DFT results

[PBE0-D3(BJ) on r2SCAN+rVV10 geometries] a-SiO2 with OH:Si = 1:6 (Si36O75H6 cell), reaction Si-O + H2O → Si-OH + H-O of one molecule with one Si-O bond, scission of a representative 1.61 Å bond, with 4 O around the attacked silicon and 2 Si subtending 171° at the leaving oxygen (remark: the glass is a bond-switching model): calculated zone-center band gap of the bare supercell before adding the molecule = 8.32 eV, calculated Eg (supercell, Γ, pre-reaction complex) = 8.10 eV, calculated Γ-point band gap of the cell at the transition state = 8.13 eV, calculated band gap Eg of the simulation cell (Γ point, product) = 8.21 eV
[RPBE//rev-vdW-DF2] C atom adsorbed on Ru(0001) at a CN precoverage of 3.9 nm⁻², slab area 1.02 × 10⁻¹⁴ cm² per cell (remark: the same calculation in rev-vdW-DF2 missed its lab check on clean surfaces): formation energy with CH4(g) and H2(g) as reference states = 2.00 eV, coverage-induced change in adsorption energy from the clean surface (positive if weaker) = 0.54 eV
[r2SCAN+rVV10] a-Al2O3 with an OH site density of 7.2 sites/nm², inhibitor layer of ethanethiol (bound by EtSH + OH* → C2H5S* + H2O), supercell area 1.11 nm², surface density 0.9 molecules per nm² (remark: one patch of a glass that a learned potential made; the slab has a lower form): average S-Al distance in the surface bonds = 2.21 Å, mean Bader charge of the largest adsorbed fragment of a molecule = -0.80 e, μ_cell(inhibited) − μ_cell(uninhibited), positive for the positive end outward = -0.08 e Å
[r2SCAN+rVV10] SiCl4 on the TiN(111) surface passivated by a complete layer of NH where the next N layer would be, associative (non-dissociative) adsorption at 1.08 nm⁻² (remark: an idealized termination): shortest nonbonded distance from Cl of the adsorbed species to H of the substrate surface = 2.79 Å, maximum change in Si–Cl bond length upon adsorption = 0.001 Å
[ωB97M-V//r2SCAN+rVV10] H2S adsorbed on bare AlN(10-10), coverage 1.08 per nm², reacted: split into SH (on Al) and H (on N), 1 S-H bond opened (remark: not checked against measurements): reactive adsorption energy relative to the gas-phase molecule (negative = exothermic) = -2.90 eV
[r2SCAN+rVV10] nonpolar Pbcn phase of HfO2 with 12.5% of the cations replaced by Al, 6.25% by Ge and 3.12% of the O atoms removed for charge neutrality, cell and ions relaxed to zero stress, single Hf26Al4Ge2O62 SQS cell (remark: not checked against measurements; the polar phase is strongly distorted): energy above the polar orthorhombic phase (Pca2_1) = 5.4 meV per formula unit
[hybrid DFT (HSE06)] α-tin monoxide, Zn_i defect (remark: a further charge may be stable; a lower state may be missing; this method missed its lab check): most positive stable charge state = 2 e, lowest thermodynamically stable charge state = 0.00 e
[RPBE//r2SCAN+rVV10] bare Mo(110), reaction Et* → CH2=CH2* + H* (ligand's decomposition on a metal; following C2H6 → Et* + H), 1.12 nm² cell (remark: not checked against measurements): reaction energy (negative = exothermic) = 0.01 eV, reaction energy for forming the product at the most favourable site found = -0.44 eV
[r2SCAN on r2SCAN+rVV10 geometries] a-SiO2 (4.1 Si-CH3/nm²), C atom (in CH3; bonded to 3 H, and to Si of the surface) of reacted GaMe3 (split into C2H6Ga (on O) and CH3 (on Si)), surface coverage 0.69 nm⁻² (remark: one small patch, and a learned potential made the glass; other products may be lower): C Bader charge (ground state) = -0.76 e, C Bader charge (core-hole state, incl. hole charge) = -1.43 e, Bader electrons gained by the adsorbate upon core-hole creation (overestimates the charge transfer) = 0.22
[r2SCAN with a full core hole] InGaZnO4 quenched into the amorphous state at 270 K ps⁻¹, O atom (of a hydroxyl; neighbours Ga at 1.89 Å (which has 4 O), Zn at 2.00 Å (4 O), In at 2.48 Å (6 O); H at 1.017 Å; 1.02 Å from the defect) at interstitial H (charge +1; as a hydroxyl; nearest metals Zn at 2.4 Å, In at 2.6 Å, Ga at 2.6 Å, In at 2.8 Å and In at 2.9 Å) (remark: such values missed their lab check; a learned potential made the glass): ΔE_onset (O K-edge XAS, relative to the same atom without the defect) = 1.60 eV, O K-edge absorption centroid shift relative to the same atom without the defect = 1.53 eV
[LAK + Boltzmann transport with a constant relaxation time] Fe3Al2Si4 in Cmcm, No. 63, at the r2SCAN equilibrium geometry, lattice constants ordered a < c < b (remark: the same calculation in r2SCAN missed its lab check on Hall coefficients for a constant mean free path; so anisotropic that a polycrystal's value can lie far from the mean; numerically unsure, as it hardly conducts in one direction): ordinary RH at 295 K (H ∥ a, low-field limit, negative if electron-like) = 46.9 ×10⁻¹⁰ m³/C, 295 K ordinary Hall coeff. (low field, B along b, − for electrons, + for holes) = 5.29 ×10⁻¹⁰ m³/C, RH (ordinary, B → 0, B ∥ c, T = 295 K, negative if electron-like) = 5.79 ×10⁻¹⁰ m³/C, ordinary Hall coefficient R0 in the weak-field limit at 295 K, averaged over directions (negative for electron-like carriers) = 19.3 ×10⁻¹⁰ m³/C
[DFT (r2SCAN)] nitrogen vacancy near the interface of (1-100)-oriented GaN with SiO2, 3.3 Å into the GaN from interface 1, total charge +2, reaction: H in the N vacancy → the vacancy + H on a nearby anion (remark: one path at one site in one model; only H's modes are counted; not checked against measurements): zero-point energy of the transition state minus that of the reactant state, with hydrogen = -0.036 eV, ΔZPE of the forward barrier for D = -0.026 eV, ZPE(transition state) − ZPE(final state) for hydrogen = -0.187 eV, change in reverse barrier height due to zero-point energy, D case = -0.132 eV, zero-point energy correction to the reaction energy, with hydrogen = 0.151 eV, ΔZPE of reaction for D = 0.107 eV
[harmonic free energies on r2SCAN+rVV10//rev-vdW-DF2] an adlayer of atomic I on Co/Si-terminated CoSi2(110), 1.21 nm² cell (remark: not checked against measurements; rough, and ignores reactions; a lower bound, as no denser layer was counted): equilibrium θ under I2 (10 Pa, 200 °C) = 7.4 per nm², equilibrium θ under I2 (10 Pa, 300 °C) = 7.4 per nm²
[scalar-relativistic r2SCAN] isolated neutral Ti–Kr atom pair, lowest state identified, atoms colliding head-on, vs. initial relative kinetic energy (remark: not checked against measurements; r2SCAN's free Ti atom has a configuration that isn't the lowest in CCSD(T)): distance of closest approach at 1 eV = 2.265 Å, distance of closest approach at 3 eV = 1.998 Å, distance of closest approach at 10 eV = 1.681 Å, distance of closest approach at 30 eV = 1.384 Å, distance of closest approach at 100 eV = 1.065 Å, distance of closest approach at 300 eV = 0.807 Å
[harmonic transition-state theory on rev-vdW-DF2] Mo(NH)Cl3* dissociation to MoCl3* + NH* on β-Mo2N(001) (Mo/N termination) (remark: this method missed its lab check on barriers; a much lower path may exist): log10 of the reverse reaction rate per site in s⁻¹ at unit coverages and 300 °C = 3.9
[ωB97M-V/SMD//B3LYP-D4] the first intermediate in the aqueous cleavage of the Si-Ge bond of SiH(GeH3)F-GeH3 (a cluster model of SiGe) by OH⁻, 3 further explicit waters, etchant at 1 mol/L, associative path; at this point: adduct: Wiberg bond index of the Si–Ge bond to the leaving group = 0.75, net atomic charge of the silicon centre from intrinsic atomic orbitals = 1.00 e, charge of the departing Ge atom in the intrinsic atomic orbital basis = 0.00 e, Wiberg bond index of the newly formed Si–O bond = 0.67